Calculated properties

At the rev-vdW-DF2//r2SCAN+rVV10 level, the reaction MeSO3H → O3SMe* + H* (by O-H scission, opening one of the surface's Si-O bonds; MeSO3H = methanesulfonic acid) on a-SiO2 with an OH site density of 4.1 sites/nm² (1.45 nm² cell) (remark: r2SCAN+rVV10 missed its lab check on barriers; a lower path may exist; one patch of a glass that a learned potential made; the slab has a lower form) shows an activation barrier from the adsorbed state of 1.20 eV and a saddle-point energy relative to the isolated reactants of 0.04 eV. According to r2SCAN+rVV10, Mg-Zr co-doped wurtzite AlN with 8.33% Mg and 8.33% Zr on the cation sites (stress-free, one quasi-random Al40Mg4Zr4N48 cell) (remark: the same calculation in HSE06 missed its lab check) has a calculated E_g (counting any defect levels) of 2.92 eV. According to r2SCAN, a nitrogen–aluminum defect pair (N(O)–Al(Hf)) in monoclinic HfO2 (No. 14) (charge +3, at a 3-fold site of O, C1 symmetry, atom: the defect's Al, with 4 O and 1 N as neighbours) has an Einstein wavenumber ν̃_E in the stiffest direction with the remaining atoms held fixed of 543 cm-1, an Einstein wavenumber along the intermediate principal axis (all other atoms fixed) of 465 cm-1 and a lowest principal Einstein frequency of the atom with the rest of the lattice held fixed of 398 cm-1. According to r2SCAN-D4//ωB97X-D3(BJ), gaseous TiCpCl3 (name: trichloro(cyclopentadienyl)titanium) (remark: not checked against measurements) has a vertical ionization energy of 9.32 eV, an ionization energy (adiabatic) of 9.04 eV, a vertical EA of 1.38 eV, an adiabatic electron affinity (EA_a) of 1.89 eV and a negative-ion vertical detachment energy of 2.13 eV. According to r2SCAN+rVV10, the reaction Zr-O + H2O → Zr-OH + H-O of one molecule with one Zr-O bond in amorphous ZrSiO4 (at one 2.23 Å bond picked as typical, with the attacked Zr bonded to 7 O, and the leaving O to 4 Zr at angles of 97°, 109° and 140° to the bond) (remark: this method missed its lab check on reaction energies; a learned potential made the glass; other bonds change too; the search is unsure in glasses with a metal; the attacked bond doesn't fully break) has an energy of the product minus that of the free molecule plus the empty glass of 0.70 eV. According to transition-state theory on rev-vdW-DF2//r2SCAN+rVV10 (no better than guessing on published processes), the initial uptake of HfCl4 after the inhibitor pyridine (100 Pa; a full layer wherever it stays) on bare Cu(111) versus β-Si3N4(0001) with 6.0 OH and 6.0 NH per nm² (precursor at 10 Pa) (remark: this method missed its lab check on sticking probabilities; first steps on ideal surfaces, not a film's selectivity; the limits are for a further step that takes 1 s or no time; the slab has a lower form; this approach missed its lab check on selectivity; uptake on Cu(111) is rough; uptake on hydroxylated Si3N4 may be too low) has a lower end of the estimated range of log10 of the Cu(111) versus hydroxylated Si3N4 uptake-rate ratio at 150 °C of -8.8, a lower end of the estimated range of log10 of the Cu(111) versus hydroxylated Si3N4 uptake-rate ratio at 250 °C of -1.8, a lower end of the estimated range of log10 of the Cu(111) versus hydroxylated Si3N4 uptake-rate ratio at 350 °C of -3.3, an upper limit of log10 of the uptake rate on Cu(111) over that on hydroxylated Si3N4 at 150 °C of 9.2, an upper limit of log10 of the uptake rate on Cu(111) over that on hydroxylated Si3N4 at 250 °C of 8.4 and an upper limit of log10 of the uptake rate on Cu(111) over that on hydroxylated Si3N4 at 350 °C of 7.7. At the r2SCAN level, a tungsten-on-aluminum antisite defect in Al5W (No. 182) (the 6g Al site) shows a ΔV_rel, 216-site supercell of 1.6 Å³, a separation between the defect atom and its nearest W neighbour of 2.63 angstrom and a Δr(W), displacement of the defect atom from the site centre of 0.22 angstrom. At the rev-vdW-DF2 level, the reaction Al(C2H5)3Br* + ScBr2* → Al(C2H5)2Br* + Sc(C2H5)Br2* on Al/Sc-terminated Al3Sc(111) (remark: this method missed its lab check; the saddle is only one stage's, and another may be higher; DFT didn't follow the whole path) shows a barrier height from the separately adsorbed reactants of 0.31 eV. At the RPBE//rev-vdW-DF2 level, SiH3OH(a) → SiH2OH(a) + H(a) on the Si-terminated (110) face of Mo3Si (remark: not checked against measurements) shows a ΔE_rxn (species adsorbed separately) of 0.28 eV. According to r2SCAN, a Zn atom (bonded to 5 O; 3.98 Å from the defect) at interstitial H (charge -1; as H on metal; nearest metals Ga at 1.8 Å, Zn at 1.8 Å, Zn at 2.0 Å, Ga at 2.7 Å and In at 3.5 Å) in InGaZnO4 (amorphous, quench rate = 270 K/ps) (remark: not checked against measurements; a learned potential made the glass; usually not the lowest form at this charge; without the cell's charged background, about 0.2 eV higher per unit of positive charge; with the core hole its sign may differ) has an initial-state ΔBE(Zn 1s) vs. the Zn mean in the defect-free film of 0.01 eV and a Zn 1s binding energy shift without final-state effects, relative to the same atom in the absence of the defect of -0.02 eV. At the LAK on r2SCAN geometries level, an O atom (bonded to 1 In and 3 Zn; 3.18 Å from the defect) at an O vacancy (charge +2; the missing O was bonded to 2 In and 2 Zn; nearest metals Zn at 2.0 Å, In at 2.4 Å, In at 2.4 Å, Zn at 3.0 Å and Ga at 3.4 Å) in In-Ga-Zn oxide (amorphous, 1:1:2 metal atomic ratio) (remark: such values missed their lab check; a learned potential made the glass; includes a lasting rearrangement of the glass) shows a ¹⁷O quadrupole coupling C_Q (eQV_zz/h) of 2.26 MHz. According to r2SCAN with spin–orbit coupling + Boltzmann transport with a constant mean free path, epsilon-AuSn2 (r2SCAN structure, axes a < b < c) (remark: not checked against measurements) has a transverse ordinary magnetoresistance Δρ/ρ_0 (three-axis mean, B × mean free path = 100 T·nm) of 6.9 %, a transverse ordinary magnetoresistance Δρ/ρ_0 (three-axis mean, B × mean free path = 1000 T·nm) of 130 %, a longitudinal orbital MR (three-axis average, field × mean free path = 100 T nm) of 2.4 % and a longitudinal orbital MR (three-axis average, field × mean free path = 1000 T nm) of 29 %. At the PBE0-D3(BJ)//ωB97X-D3(BJ) level, the gas-phase dissociative electron attachment e⁻ + CH2OMe → CH3OCH + H⁻ (parent molecule: methoxymethyl radical) (remark: not checked against measurements) shows a thermodynamic energy threshold E_thr at 0 K of 3.01 eV. According to HSE06-D3//r2SCAN+rVV10, HfCp(NMe2)3 adsorbed on hydroxylated monoclinic ZrO2(-111), with 4.5 bridging OH per nm² (coverage 0.75 per nm², intact) (remark: not checked against measurements; at best metastable, as a reacted form is lower in r2SCAN+rVV10) has a ΔE_ads (negative means binding) of -1.51 eV. According to transition-state theory on PBE0-D3(BJ), the gas-phase reaction GeMe3(NHMe) → GeHMe3 + HN=CH2 (remark: not checked against measurements) has a log10 k∞ (s⁻¹) at 200 °C of -21.7, a log10 k∞ (s⁻¹) at 300 °C of -15.7 and a log10 k∞ (s⁻¹) at 400 °C of -11.4. At the optB88-vdW//rev-vdW-DF2 level, Co(CO)2* → Co(CO)* + CO* on Co/Si-terminated CoSi(100) (remark: the same calculation in rev-vdW-DF2 missed its lab check; no saddle was found on the path) shows a barrier along the proposed path, relative to the adsorbed reactant of 0.35 eV. At the rev-vdW-DF2 level, an ordered monolayer of the phosphonic acid C11H23O3P (R-PO(OH)2 → RPO3H* + H*, R = undec-10-enyl, H* on a surface anion) on bare Cu2O(111) (3.23 molecules per nm², 1 per cell) (remark: this kind of calculation missed its lab check; such changes were mostly too negative; a non-stoichiometric surface may be more stable; includes a rearrangement of the surface) shows a work function shift ΔΦ on coating (vacuum-level step, excluding band bending) of -0.69 eV. At the LAK on r2SCAN geometries level, an O atom (bonded to 1 Ga and 2 Zn at 1.83 to 1.93 Å) in In-Ga-Zn oxide (amorphous, 5:1:3 metal atomic ratio) (defect-free, quenched sample 3) (remark: such values missed their lab check; a learned potential made the glass) shows a ¹⁷O quadrupole coupling C_Q (eQV_zz/h) of 4.05 MHz. According to HSE06, beryllium substituting for silicon in 3C-SiC (No. 216) (charge -1, 1 unpaired electron) (remark: its small supercell probably lowers the symmetry; from a small supercell, whose images affect the defect strongly) has a Be–C distance to the 3 nearest C neighbors of 1.82 angstrom, a spring constant along the Be–C axis for each of the 3 nearest C atoms of 5.0 eV/Å², an interatomic distance r(Be–C) to the 4th closest C atom of 2.28 angstrom and a k_stretch(Be–C) for the 4th nearest C of -1.3 eV/Å². According to r2SCAN+rVV10, Gd-substituted m-phase Hf0.5Zr0.5O2 (P21/c) with a Gd cation fraction of 12.5% and a compensating O-vacancy fraction of 3.12% (stress-free, one quasi-random Hf14Zr14Gd4O62 cell) has a lattice angle β of 98.8 degrees and a volume per cation of 35.48 Å³. According to HSE06, Mo_W point defect in suspended monolayer 2H-WSe2 (remark: not checked against measurements) has an E_f (q = 0) relative to bcc Mo and bcc W of -0.38 eV. At the r2SCAN+rVV10 level, a free-standing (010) film of 6 cation layers cut from monoclinic (P21/c) Hf0.5Zr0.5O2 (Hf and Zr in alternate planes, with 3 H2O taken up on each face per 27 Å² cell) (remark: not checked against measurements) shows a relative energy (references: bulk monoclinic P21/c and free H2O, 0 K) of -165.3 meV per cation. According to r2SCAN+rVV10//rev-vdW-DF2, the reaction AlH(CH3)2* → Al(CH3)2* + H* on Al/Rh-terminated RhAl(110) (remark: the same calculation in rev-vdW-DF2 missed its lab check) has a transition-state energy referenced to the vapour-phase reactant of -2.67 eV. According to r2SCAN, the (0001) intrinsic stacking fault with ...ABABCACA... stacking in CdS (No. 186) has an excess volume per unit fault area, ΔV/A of 0.011 angstrom and an electron potential-energy step across the fault, towards the cation face of -0.079 eV.